First-principles data

Calculations on orthorhombic InGaAlSb₃ (indium gallium aluminum antimonide) (space group Imm2) with DFT-LDA yield a ΔE referenced to Cm (form 1) of 1.53 meV per atom.